{"formula": "monoclinic Br6CeV", "sg": "C2/m", "xc": "r2SCAN+U+rVV10", "m_h* (∥ layers) [m0]": 2.0, "DOS effective mass m*_DOS (holes) [m0]": 1.6, "hole effective density of states (Nv) at 300 K [cm⁻³]": 4.9e+19, "energy separation to the next valence band of the same spin [eV]": 0.05, "energy separation between the spin-up and spin-down valence-band maxima [eV]": 0.99}
{"formula": "orthorhombic AlCrS3", "sg": "Cmc2_1", "xc": "r2SCAN+rVV10", "m_h* (∥ layers) [m0]": 3.5, "DOS effective mass m*_DOS (holes) [m0]": 4.7, "hole effective density of states (Nv) at 300 K [cm⁻³]": 2.6e+20, "energy separation to the next valence band of the same spin [eV]": 0.00, "energy separation between the spin-up and spin-down valence-band maxima [eV]": 0.09}
{"formula": "monoclinic F4NiSn", "sg": "C2", "xc": "r2SCAN+U+rVV10", "m_h* (∥ layers) [m0]": 1.1, "DOS effective mass m*_DOS (holes) [m0]": 2.7, "hole effective density of states (Nv) at 300 K [cm⁻³]": 1.1e+20, "energy separation to the next valence band of the same spin [eV]": 1.03, "energy separation between the spin-up and spin-down valence-band maxima [eV]": 0.02}
{"formula": "triclinic C16H8Cl2N6NiO4", "sg": "P-1", "xc": "r2SCAN+rVV10", "m_h* (∥ layers) [m0]": 8.9, "DOS effective mass m*_DOS (holes) [m0]": 5.5, "hole effective density of states (Nv) at 300 K [cm⁻³]": 3.2e+20, "energy separation to the next valence band of the same spin [eV]": 0.11, "energy separation between the spin-up and spin-down valence-band maxima [eV]": 0.08}